Computed values

Task: estimate the r2SCAN meta-GGA result for Gd2W3O12 [C2/c].
Answer: 46 component of the elastic stiffness tensor in Voigt notation -3.2 GPa

Task: estimate the r2SCAN meta-GGA result for SrRbH2F [P4/mmm, no. 123].
Answer: ab-plane effective electron mass 0.45 m_e and m_e* along c 0.72 m_e

Task: estimate the r2SCAN meta-GGA result for Pt6BaB3 [P1, no. 1].
Answer: imaginary dielectric function ε_2 (interband only) at 0.5 eV 45, imaginary dielectric function ε_2 (interband only) at 0.75 eV 33, imaginary dielectric function ε_2 (interband only) at 1 eV 31, imaginary dielectric function ε_2 (interband only) at 1.25 eV 27, imaginary dielectric function ε_2 (interband only) at 1.5 eV 24 and imaginary dielectric function ε_2 (interband only) at 2 eV 18

Task: estimate the r2SCAN meta-GGA result for AuP3 [Pmmn, no. 59].
Answer: position of the reflectivity dip 740 nm and R at the reflectance dip 36 %

Q: What does r2SCAN meta-GGA give for AlNiZr [P-62m, no. 189]?
A: The mean Zr Bader volume is 14.3 Å³, the mean Ni Bader volume is 22.0 Å³ and the mean Al Bader volume is 11.1 Å³.

Q: What does r2SCAN meta-GGA give for Y2(SeO3)3 [P-1]?
A: The heat of formation is -2.04 eV/atom.
In the lab, Y2(SeO3)3 (phase not stated) shows a formation enthalpy of -2828 kJ/mol (298.15 K, calorimetry).

Q: What does r2SCAN+U give for K2CoP4O12 [Cc]?
A: The hydrostatic pressure coefficient of the energy gap is -15.8 meV/GPa, the theoretical slope of E_g versus the natural logarithm of volume is 0.61 eV, the theoretical rate of change of the minimum vertical gap with the natural logarithm of volume is 0.60 eV, the logarithmic derivative of the magnetic moment with respect to volume is 0.00 and the bulk modulus (K) is 38.5 GPa.

Task: estimate the r2SCAN+rVV10 result for WVSe2S2 [P-6m2, no. 187].
Answer: 3p-projected electron count per S site in the occupied bands 4.3 and band center ε_3p − E_VBM of occupied S states -4.20 eV

Task: estimate the r2SCAN meta-GGA result for AlSr2Si2 [C2/m, no. 12].
Answer: 3p-projected electron count per Al site in the occupied bands 2.6, occupied Al 3p band centre relative to E_F -2.75 eV, 3p-projected electron count per Si site in the occupied bands 3.5 and occupied Si 3p band centre relative to E_F -2.58 eV

Task: estimate the r2SCAN meta-GGA result for InZnNi6 [P4/mmm, no. 123].
Answer: 400–700 nm absorption cross section per volume of a sphere in water in the small-particle limit 20 μm²/μm³ and 700–1350 nm absorption cross section per volume of a sphere in water in the small-particle limit 3.6 μm²/μm³

Q: What does r2SCAN+rVV10 give for LiFr2As [Cmcm, no. 63]?
A: The average volume per atom is 38.3 Å^3/atom.

Task: estimate the r2SCAN meta-GGA result for IrLaCa2O6 [P21/c, no. 14].
Answer: 2p-projected electron count per O site in the occupied bands 5.0 and occupied O 2p band centre relative to E_F -3.45 eV